First-principles data

Formula, System, Functional, Remark, Result
the reaction cyclo[C(CH3)(SiH2)CHCHCHCH]* → (MeCp)* + SiH2* on Si-terminated ZrSi2(021) (axes c < a < b), -, optB88-vdW//rev-vdW-DF2, not checked against measurements, reaction energy (each species adsorbed separately) -0.42 eV
reaction TiCp2* + H* → Ti(Cp)* + CpH* on Si/Ti-terminated Ti5Si3(0001), -, rev-vdW-DF2, this method puts whole depositions too far uphill; the program warned about an electronic state, reaction energy (each species adsorbed separately) 1.16 eV
O2* dissociation to 2 O* on CH2CHCH2/Ir(211) at a coverage of 1.8 CH2CHCH2/nm², 1.09 nm² cell, optB88-vdW//rev-vdW-DF2, not checked against measurements, reaction energy (each species adsorbed separately) -2.47 eV
surface reaction CH3OH* → CH2OH* + H* over θ-CuAl2(101) (Al/Cu termination), -, r2SCAN+rVV10//rev-vdW-DF2, not checked against measurements, reaction energy (each species adsorbed separately) 0.16 eV
the reaction SiFI2* → SiI2* + F* on Co/Si-terminated CoSi2(110), -, optB88-vdW//rev-vdW-DF2, not checked against measurements; an adsorbate has partly split, reaction energy (each species adsorbed separately) 0.28 eV
reaction Al(CH3CH(CH2)CH3)Br2* → Al(CH3CH(CH2)CH3)Br* + Br* on Al-terminated D023-ZrAl3(110), -, RPBE//rev-vdW-DF2, this method puts whole depositions too far uphill, reaction energy (each species adsorbed separately) -0.25 eV
amorphous SiO2 with 4.1 OH per nm², "reaction O-H* + O-Pd(hfac)* → (O)2Pd* + Hhfac (later ligand exchange; following O-H* + Pd(hfac)2 → O-Pd(hfac)* + Hhfac; the grafted Pd is bonded to one O and one OH of the surface), 1.45 nm² cell", RPBE//r2SCAN+rVV10, not checked against measurements; one patch of a glass that a learned potential made, "reaction energy (to the separated products, at the best site found) 1.53 eV"
"loss of one F atom from adsorbed AlClF2 to the Al/Ru-terminated RuAl(110) surface, leaving AlClF* and F*", -, RPBE//rev-vdW-DF2, this method puts whole depositions too far uphill, reaction energy (each species adsorbed separately) 0.58 eV
Ge(110) surface with each topmost Ge atom bonded to one H atom, "etch step (*Ge)(*GeH)2Ge(NH2) + HCl(g) → (*Ge)(*GeH)GeCl(NH2) + *GeH2 (HCl breaking the Ge-Ge chain bond), 1.36 nm² cell", HSE06-D3(BJ)//r2SCAN+rVV10, not checked against measurements, reaction energy (from the separated reactants to the product) 0.78 eV
reaction TiI4* + Si* → TiI3* + SiI* on Si/Ti-terminated C54-TiSi2(131) (axes a < b < c), -, r2SCAN+rVV10//rev-vdW-DF2, this method puts whole depositions too far uphill, reaction energy (each species adsorbed separately) -0.09 eV
the reaction cyclo[CH(SiCl)CHCHCHCH]* → (Cp)* + SiCl* on Si-terminated HfSi(210) (axes b < c < a), -, optB88-vdW//rev-vdW-DF2, not checked against measurements, reaction energy (each species adsorbed separately) -0.31 eV
hydroxylated bixbyite In2O3(111) with 3.4 bridging OH/nm², "reaction O-InMe2* + O3 → O-InMe(OOOMe)* (oxidant's insertion; following O-H* + InMe3 → O-InMe2* + CH4; the grafted In is bonded to one O and one OH of the surface), 1.78 nm² cell", r2SCAN+rVV10, not checked against measurements, reaction energy (from the separated reactants to the product) -3.12 eV
bare W(110), "reaction OH* → O* + H* (ligand's decomposition on a metal; following H2O → OH* + H), 1.13 nm² cell", RPBE//r2SCAN+rVV10, not checked against measurements, reaction energy -1.21 eV
reaction AlH(Me-amd)* → AlH* + Me-amd* on Al-terminated NiAl(100), "Me-amd: N,N'-dimethylacetamidinate", optB88-vdW//rev-vdW-DF2, this method puts whole depositions too far uphill, reaction energy (each species adsorbed separately) -0.24 eV
reaction NiCp2* → Ni(Cp)* + (Cp)* on Ni(111), -, optB88-vdW//rev-vdW-DF2, this method puts whole depositions too far uphill, reaction energy (each species adsorbed separately) -1.85 eV
N2H4* → NH2NH* + H* on Mo(110) precovered with 1.8 CH2CHCHCH2/nm², 1.12 nm² cell, rev-vdW-DF2, not checked against measurements; the layer has a lower arrangement that the search missed, reaction energy (each species adsorbed separately) -1.37 eV
Zr2Al2O7 glass, "reaction Al-O + HCl → Al-Cl + H-O of one molecule with one Al-O bond, lowest found in a search over such bonds", rev-vdW-DF2 on r2SCAN+rVV10 geometries, the same calculation in r2SCAN+rVV10 missed its lab check on reaction energies; a learned potential made the glass; the search is unsure in glasses with a metal; the attacked bond doesn't fully break, "reaction energy (from the free gas and the empty glass, negative if favourable) 0.15 eV"
"Si(100)-(2×1), with one H on each dimer atom", "etch step (*Si)2(*SiH)Si• + FNO(g) → (*Si)2(*SiH)SiF + NO(g) (the dangling bond taking F from FNO), 1.18 nm² cell", r2SCAN+rVV10, not checked against measurements; other bonds change too, "reaction energy (from the separated reactants to the separated products) -2.89 eV; reaction energy (from the separated reactants to the adsorbed products, before desorption) -4.54 eV; desorption energy of the gaseous product 1.65 eV"
Al3O3N glass, "reaction Al-O + HCl → Al-Cl + H-O of one molecule with one Al-O bond, lowest found in a search over such bonds", r2SCAN on r2SCAN+rVV10 geometries, the same calculation in r2SCAN+rVV10 missed its lab check on reaction energies; a learned potential made the glass; the search is unsure in glasses with a metal; the attacked bond doesn't fully break, "reaction energy (from the free gas and the empty glass, negative if favourable) 0.46 eV"
HCOOH* → HCO* + OH* on Rh(100), -, RPBE//rev-vdW-DF2, not checked against measurements, reaction energy (each species adsorbed separately) -0.29 eV
amorphous SiO_x (x = 1.75) in a supercell of composition Si40O70, "reaction Si-Si + NH3 → Si-NH2 + H-Si of one molecule with one Si-Si bond, at one 2.37 Å bond picked for a low transition state, with the attacked Si bonded to 3 O and 1 Si, and the leaving Si to 3 O and 1 Si at angles of 107°, 110° and 112° to the bond", PBE0-D3(BJ) on r2SCAN+rVV10 geometries, the same calculation in r2SCAN+rVV10 missed its lab check on reaction energies; the glass is a bond-switching model, "reaction energy (from the free gas and the empty glass, negative if favourable) -0.60 eV"
amorphous organosilicate dielectric (SiCOH) containing one -CH3 group per silicon atom (simulated as Si22C22O33H66), "reaction Si-CH3 + CH3OH → Si-OCH3 + CH4 of one molecule with one Si-CH3 bond, at one 1.84 Å bond picked for a low transition state, with the attacked Si bonded to 3 O and 1 C, and the leaving C to 3 H and 1 Si at angles of 111°, 111° and 112° to the bond", rev-vdW-DF2 on r2SCAN+rVV10 geometries, the same calculation in r2SCAN+rVV10 missed its lab check on reaction energies; the glass is a bond-switching model, "reaction energy (from the free gas and the empty glass, with the by-product removed to the gas, negative if favourable) -1.12 eV"
"dissociation of adsorbed HCOOH into adsorbed HCO and adsorbed OH on Ru(10-15) bearing 1.2 1,3-cyclohexadiene molecules per nm²", "1.69 nm² cell, chd: 1,3-cyclohexadiene", r2SCAN+rVV10//rev-vdW-DF2, not checked against measurements, reaction energy (each species adsorbed separately) -0.96 eV
the reaction SiH4* → SiH3* + H* on Si-terminated IrSi(011) (axes b < a < c) precovered with 2.5 CH2CHCH2 per nm², 1.57 nm² cell, RPBE//rev-vdW-DF2, not checked against measurements, reaction energy (each species adsorbed separately) -1.39 eV
surface step SiH4* + Br* → SiH3* + HBr* on the Mo/Si-terminated (110) surface of tetragonal MoSi2, -, r2SCAN+rVV10//rev-vdW-DF2, not checked against measurements, reaction energy (each species adsorbed separately) 1.40 eV
the reaction SiH2Cl2* → SiH2Cl* + Cl* on Si-terminated tetragonal WSi2(112) precovered with 6.4 Br per nm², 1.24 nm² cell, rev-vdW-DF2, "not checked against measurements; the surface itself rearranges; an adsorbed state may be short-lived; the layer rearranges into a higher form than its reference, and a lower one may exist; the layer has a lower arrangement that the search missed", reaction energy (each species adsorbed separately) 0.06 eV
α-Al2O3(0001) slab with a fluorinated surface holding 15.3 F per nm², "ligand transfer F* + BI3 → I* + BFI2, which hands I to a top Al atom (originally bonded to 3 O and 3 F), 1.37 nm² cell", ωB97M-V//r2SCAN+rVV10, not checked against measurements; a surface atom is also pulled from its site; the product has a lower form, reaction energy (from the separated reactants to the separated products) 2.04 eV; desorption energy of the gaseous product 0.55 eV
the reaction Co(CH2CHCH2)(CO)3* → Co(CO)3* + CH2CHCH2* on Co(0001), -, RPBE//rev-vdW-DF2, this method puts whole depositions too far uphill; a ligand is bound by another atom than usual, reaction energy (each species adsorbed separately) -0.43 eV
"θ-TaN(0001), with a full layer of NH in the places of the next N", "reaction N-TaCl4* + H → N-TaCl3* + HCl (ligand's removal by a hydrogen atom; following N-H* + TaCl5 → N-TaCl4* + HCl; the grafted Ta is bonded to one N of the surface), 0.89 nm² cell", RPBE//r2SCAN+rVV10, not checked against measurements; its electronic state is in doubt; other bonds change too, reaction energy (from the separated reactants to the separated products) -2.67 eV
hydroxylated wurtzite ZnO(0001) with 5.6 bridging OH/nm², "reaction OH* + EtOH → OEt* + H2O (surface group's replacement), 1.08 nm² cell", HSE06-D3(BJ)//r2SCAN+rVV10, not checked against measurements; the polar slab has an unscreened field, "reaction energy (from the separated reactants to the separated products, at the best site found) -0.23 eV"
clean AlN(0001)-(2×2) surface with Al adatoms, "reaction Si2H6(g) → SiH3* + SiH3* (dissociative adsorption; SiH3 goes to the Al adatom and SiH3 to the Al rest atom) at an adatom and the nearest rest atom (bare Al and bare Al), 1.00 nm² cell", r2SCAN+rVV10, not checked against measurements; one fragment hasn't reached its own site; other bonds change too; the product isn't quite the equation's, reaction energy (from the separated reactants to the product) -1.86 eV
reaction ScCp2Cl* + SiH3* → ScCp2* + SiH3Cl* on Sc/Si-terminated ScSi(010) (axes c < a < b), -, optB88-vdW//rev-vdW-DF2, this method puts whole depositions too far uphill, reaction energy (each species adsorbed separately) 1.62 eV